Computed values

Crystal & Space group & Case & Functional & Remark & E_surf [J m⁻²] \\
\hline
LiNbO3-type InFeO₃ (11-20) surface & - & - & r²SCAN+U & - & 1.44 \\
Li3CaSbO5 & P-1 & (-131) surface & r²SCAN & - & 0.91 \\
ordered SnSe₀.₅S₀.₅ (10-17) surface & R3m, No. 160 & - & r²SCAN & - & 0.19 \\
Bi₃Y₂Te (001) surface & P4/nmm, No. 129 & - & r²SCAN+rVV10 & - & 0.60 \\
Ti3SnO7 & P21/m & (010) surface & r²SCAN & - & 0.65 \\
ordered Ba₀.₅Sr₀.₅WON₂ (001) surface & Pc, No. 7 & - & r²SCAN & may be polar & 1.81 \\
CdCu₂SiS₄ (110) surface & Pmc2₁, No. 26 & - & r²SCAN & - & 0.46 \\
PtGeTe (302) surface & P2₁3, No. 198 & - & r²SCAN+rVV10 & - & 1.27 \\
GeAs₂Te₄ (20-3) surface & Cm, No. 8 & - & r²SCAN+rVV10 & may be polar & 0.37 \\
Li3AuZnGaAs3 & C2221 & (301) surface & r²SCAN & - & 0.53 \\
Cu3GeS4 & I-42m & (114) surface & r²SCAN+rVV10 & - & 0.75 \\
AgBa₂P (110) surface & Fm-3m, No. 225 & - & r²SCAN+rVV10 & - & 0.64 \\
LaSbTe₃ (101) surface & Pnma, No. 62 & - & r²SCAN+rVV10 & - & 0.44 \\
BiAsTeSeS (0001) surface & R3m, No. 160 & - & r²SCAN+rVV10 & - & 0.18 \\
Na3Li3Sb2F12 & Ia-3d & (110) surface & r²SCAN+rVV10 & perhaps lowered by a distortion & 0.35 \\
tungsten sulfoselenide (WSeS) & R3m, No. 160 & (0001) face & r²SCAN+rVV10 & - & 0.21 \\